DFT results

1. RuIrGeSi (space group P4mm): LAK DOS within ~0.2 eV of E$_F$ 0.420 states/eV per atom